Computed values

Formula	Space group	Case	measured	Functional	Remark	Result
Ga4Ta2ScYAs4	C222, #21	[100] axis strained by +2%, remaining dimensions unchanged	-	PBEsol	-	mean nearest-neighbour distance 2.689 Å; minimum distance from Y to its nearest neighbors 2.772 Å; maximum first-shell bond length around yttrium 3.442 Å
V4TiZrSi12	P2, #3	-	-	MACE-MPA-0 (machine-learned potential)	without LO-TO splitting	highest optical phonon frequency at Γ 419 1/cm
scandium orthoaluminate	C2/m, #12	under biaxial strain of +1.6% in the (001) plane	-	PBEsol	-	lowest zone-center optical phonon frequency (negative if imaginary) 109.6 1/cm; average high-frequency dielectric constant 3.814; orientationally averaged refractive index in the long-wavelength limit 1.953
TiGeSi2O8	P3m1, #156	external pressure of 10 GPa	-	r2SCAN	-	calculated bandgap energy 5.2 eV
2H-SnS2	P-3m1	+2% biaxial strain in the (0001) plane	unstrained SnS2 (hexagonal, P-3m1): band gap 2.3 eV	HSE06@PBE	-	calculated bandgap energy 1.8 eV
3R-gallium(II) selenide	-	under biaxial strain of -1% in the (0001) plane	-	PBE+D3(BJ)	-	lowest zone-center optical phonon frequency (negative if imaginary) 55.05 1/cm
SrCd2Si2	P-3m1	-	-	PBEsol	-	average volume per atom 24 Å3/atom
PbHgSeTe	Pmm2	-	-	PET-OMat-S (machine-learned potential)	-	lowest zone-center optical phonon frequency (negative if imaginary) 20.64 1/cm